Calculated properties

crystal, space group, case, functional, remark, result
bare ruthenium(0001), -, "reaction Ru(tmm)(CO)3 → Ru(tmm)(CO)2* + CO* (Ru(tmm)(CO)3 = tricarbonyl(trimethylenemethane)ruthenium) at a full inhibitor layer of aniline (bound by aniline → C6H6N* + ½ H2; 1.9 per nm²), less one molecule per cell,, in-plane cell area 1.57 nm², pressure of the gas 10 Pa", transition-state theory on rev-vdW-DF2//r²SCAN+rVV10, "not checked against measurements; the product can fall back, so it assumes a further step that takes 1 s; with estimated vibrations", "log10 of the net rate per site in s⁻¹, ignoring competing reactions (150 °C) 2.2; log10 of the net rate per site in s⁻¹, ignoring competing reactions (250 °C) 1.8; log10 of the net rate per site in s⁻¹, ignoring competing reactions (350 °C) 1.5"
electron ionization of gaseous TeCl(NH2) with neutral loss of TeCl to leave NH2⁺ and 2 free electrons, -, -, ωB97M-V//ωB97X-D3(BJ), not checked against measurements, thermochemical threshold energy at 0 K 13.44 eV
zinc blende GeSi, -, "Fe interstitial, ordered configuration, charge state 0, spin S = 2/2, n_def = 1 × 10²⁰ cm⁻³", PBEsol (partly with r²SCAN force constants) + T-matrix and Boltzmann transport, "the same calculation in r2SCAN missed its lab check; leaves out scattering by the defect's spin or reorientation; from a small supercell, whose images affect the defect strongly; the real, disordered material conducts heat much less well", lattice thermal conductivity at 200 K 92.4 W/(m K); lattice thermal conductivity at 400 K 50.4 W/(m K); lattice thermal conductivity at 600 K 35.2 W/(m K)
bare TiN (100) substrate, -, "F atom (bonded to B, and to Ti of the surface; one of 2 alike) of intact adsorbed BF3, adsorbed at a surface density of 0.86 × 10¹⁴ per cm²", r²SCAN ΔSCF on r²SCAN+rVV10 geometries, not checked against measurements, "core-level F 1s binding-energy shift (relative to F bonded to B in gaseous BF3, after adding the adsorbate-free surface's work function) -5.08 eV; initial-state part of the F 1s shift (relative to F bonded to B in gaseous BF3, after adding the adsorbate-free surface's work function) -1.84 eV; final-state (screening) part of the F 1s shift (relative to F bonded to B in gaseous BF3, after adding the adsorbate-free surface's work function) -3.24 eV"
SiF4 on unpassivated InP(110), -, 0.68 intact molecules per nm², RPBE-D3//r²SCAN+rVV10, the same calculation in r2SCAN+rVV10 missed its lab check, adsorption energy (negative if bound) -0.28 eV
bare a-InGaZnO4, -, "F atom (bonded to Mo; one of 4 alike) of intact adsorbed MoF6, adsorbed at a surface density of 0.86 × 10¹⁴ per cm²", r²SCAN ΔSCF on r²SCAN+rVV10 geometries, "its lab check passed, but had no case like this; one small patch, and a learned potential made the glass; partly dissociated, with a bond stretched by over 18%; a bond of the surface opens; less sure, as electrons probably drifted into a level that the hole pulls down", "core-level F 1s binding energy (from the vacuum level of the adsorbate-free surface, calibrated to one measured line) 691.05 eV"
Au, Fm-3m, "free-standing 1.17 nm thick (110) film, 8 atomic layers, 300 K, current along [001]", PBEsol + non-self-consistent spin-orbit coupling on rescaled r²SCAN geometries, not checked against measurements, ballistic conductance per width 10.3 G₀/nm; ballistic conductance per cross-sectional area 0.692 ×10¹⁵ S/m²; ratio to the bulk's ballistic conductance per area 0.784; ratio to the bulk's conductivity (at the same constant relaxation time) 0.620
gaseous Nb(OH)3, -, name: trihydroxoniobium, PBE0-D3(BJ)//ωB97X-D3(BJ), a ground state's spin is unsure, electronic energy of the triplet relative to the singlet -0.10 eV
"acetic acid adsorbed on Ge(100)-(2×1), with one H on each dimer atom", -, "coverage 0.78 per nm², intact", RPBE-D3//r²SCAN+rVV10, not checked against measurements, adsorption energy (negative if bound) -0.29 eV
Mo, -, Ir on a lattice site, RPBE, the same calculation in PBEsol missed its lab check, relaxation volume -1.3 Å³; slope of the formation energy with tensile biaxial strain in the (110) plane 22 meV/%; slope of the formation energy with tensile strain under uniaxial stress along [100] 10 meV/%
Al3V, I4/mmm, "Al-on-vanadium antisite defect, Strukturbericht D0_22", PBEsol + dilute-defect thermodynamics, not checked against measurements, effective formation energy at low temperature (stoichiometric crystal) 1.84 eV
single hafnium atom adsorbed on a suspended InSe monolayer, -, -, r²SCAN+rVV10, the same atoms are lower as another defect; not checked against measurements, binding energy of the free neutral atom to the sheet (positive if bound) 4.68 eV
"SiH3 on MnP-type RhSi(011), Si-terminated, in the b < a < c axis setting", -, -, optB88-vdW//rev-vdW-DF2, "the same calculation in rev-vdW-DF2 missed its lab check; some starts fell apart, so it may be short-lived", formation energy (against SiH4(g) and H2(g)) -1.03 eV
the gas-phase dissociative electron attachment e⁻ + SnHCl2 → SnCl2 + H⁻, -, -, B2GP-PLYP-D3(BJ)//ωB97X-D3(BJ), not checked against measurements, thermochemical threshold energy at 0 K 0.38 eV
the product complex of the gas-phase ligand exchange TiBr4 + Al(C2H5)3 → Ti(C2H5)Br3 + Al(C2H5)2Br, -, singlet, ωB97X-D3(BJ), -, entropy at 298 K and 1 bar relative to the separated reactants -163.8 J/(mol K); Br-Al distance (additional bond between the two reactants) 2.43 Å; Br-Al Mayer bond order (additional bond between the two reactants) 0.61; total Hirshfeld charge on the first reactant's atoms -0.04 e
bare tungsten(110), -, "hexamethyldisilazane adsorbed, slab cell with a surface area of 1.13 nm²", optB88-vdW//r²SCAN+rVV10, not checked against measurements, molecular adsorption energy (negative if bound) -0.77 eV